Simulation summary

P63/m Si3N4(11-20) on I-42d ZnSnAs2(101) | r2SCAN+rVV10 | ideal work of separation (W_sep): 2.07 J/m2 | shortest interfacial contact distance: 1.88 Å | interface dipole Δ: 0.582 eV
t-HfO2(001) on top of cubic Ge(100) | r2SCAN+rVV10 | ideal work of separation (W_sep): 0.821 J/m2 | shortest interfacial contact distance: 1.94 Å | interface dipole Δ: -0.139 eV
hexagonal titanium chromium carbide (TiCrC2) (space group P6_3/mmc, hexagonal) | r2SCAN | net spin moment: 0.00 μB/atom
tetragonal BaCu2O2(001) with a cubic ZnSe(100) overlayer | r2SCAN+rVV10 with HSE06 band edges | VBO (ZnSe − BaCu2O2): 0.0612 eV | CBO (ZnSe − BaCu2O2): -0.181 eV
hexagonal Sr(0001) on top of β-Zr2N2S(0001) | r2SCAN+rVV10 (remark: this method failed a lab check: work of separation) | ideal work of separation (W_sep): 1.13 J/m2
Au(111)–SnO2(101) (rutile type) interface | r2SCAN+rVV10 with HSE06 band edges | n-type Schottky barrier: 0.0654 eV; vs lab value: Au on SnO2: Schottky barrier for electrons 0.98 eV (298 K, photoresponse)
bcc Cs(110) on top of fcc Cu(110), fit 2 | r2SCAN+rVV10 | ideal work of separation (W_sep): 0.944 J/m2 | shortest interfacial contact distance: 3.11 Å | junction contact potential: -2.37 eV
Ni(001)–KCl(110) (rock salt type) interface | r2SCAN+rVV10 with HSE06 band edges | n-type Schottky barrier: 2.25 eV
AlB2-type YbSi2(11-20) on top of hexagonal CdSe(10-10) | r2SCAN+rVV10 | shortest interfacial contact distance: 2.74 Å | interface dipole Δ: -1.15 eV
cubic NaCl(100) with a cubic ZnSe(100) overlayer | r2SCAN+rVV10 with HSE06 band edges | VBO (ZnSe − NaCl): 3.09 eV | CBO (ZnSe − NaCl): -1.26 eV
Fm-3m Ag(100) on Pnma SrZnO2(100), fit 4 | r2SCAN+rVV10 (remark: this method failed a lab check: work of separation) | ideal work of separation (W_sep): 0.702 J/m2
antifluorite Rh2P(110) on top of palmierite-type Ba3V2O8(01-12) | r2SCAN+rVV10 | shortest interfacial contact distance: 2.13 Å | interface dipole Δ: 1.52 eV
tetragonal Ba2PbO4(110) on top of cubic SrO(100) | r2SCAN+rVV10 | ideal work of separation (W_sep): 0.946 J/m2 | shortest interfacial contact distance: 2.31 Å | interface dipole Δ: 1.43 eV
Ga3Ru–a-HfO2 interface | r2SCAN (remark: a learned potential made the glass; this method failed a lab check: effective work function on HfO₂) | EWF: 3.94 eV
I4/mmm Sr4P2O(001) on R-3c AlF3(01-12) | r2SCAN+rVV10 with HSE06 band edges | VBO (Sr4P2O − AlF3): 8.83 eV | CBO (Sr4P2O − AlF3): -0.00705 eV
P63/mmc MoTe2(0001) on Pnnm OsAs2(010) | r2SCAN+rVV10 with HSE06 band edges | VBO (MoTe2 − OsAs2): 0.256 eV | CBO (MoTe2 − OsAs2): 0.210 eV
cubic Li2S(111) with a hexagonal In2Se3(10-10) overlayer | r2SCAN+rVV10 with HSE06 band edges | VBO (In2Se3 − Li2S): 0.874 eV | CBO (In2Se3 − Li2S): -1.59 eV
tetragonal ZrCuSiP (space group P4/nmm, tetragonal), (113) facet | r2SCAN | work function Φ: 4.53 eV
rhombohedral InSe(0001) on top of B3 BeTe(111)A, fit 2 | r2SCAN+rVV10 | ideal work of separation (W_sep): 0.349 J/m2 | shortest interfacial contact distance: 2.52 Å | interface dipole Δ: -0.548 eV
hexagonal Ti2InN(0001) on top of monoclinic LaTaO4(100), fit 3 | r2SCAN+rVV10 | shortest interfacial contact distance: 1.97 Å | interface dipole Δ: 2.64 eV
3C-Ag(110)/double perovskite Ca3WO6(001) contact, fit 4 | r2SCAN+rVV10 with HSE06 band edges (remark: this method failed a lab check: a barrier's change between two metals on one substrate) | n-type Schottky barrier: 1.27 eV | p-type Schottky barrier: 3.35 eV
Cmcm CsCuO(100) on P4/nmm BaHCl(001) | r2SCAN+rVV10 with HSE06 band edges | VBO (CsCuO − BaHCl): 1.35 eV | CBO (CsCuO − BaHCl): -0.899 eV
Fm-3m TiN(100) on F-43m NbFeSb(100) | r2SCAN+rVV10 with HSE06 band edges (remark: this method failed a lab check: a barrier's change between two metals on one substrate) | n-type Schottky barrier: 0.479 eV | p-type Schottky barrier: 0.777 eV
rutile-type IrO2(100) on top of orthorhombic NiGe(101), fit 3 | r2SCAN+rVV10 | ideal work of separation (W_sep): 2.64 J/m2 | shortest interfacial contact distance: 1.77 Å | junction contact potential: 1.43 eV